First-principles data

ωB97M-V//r2SCAN+rVV10 predicts that the reaction Hf(NEtMe)4 → Hf(NEtMe)3* + NEtMe* (Hf(NEtMe)4 = tetrakis(ethylmethylamido)hafnium) on amorphous HfO2 with 6.7 OH/nm² (1.19 nm² cell) (remark: r2SCAN+rVV10 missed its lab check on barriers; one patch of a glass that a learned potential made) has a transition-state energy relative to the separated reactants of -1.11 eV.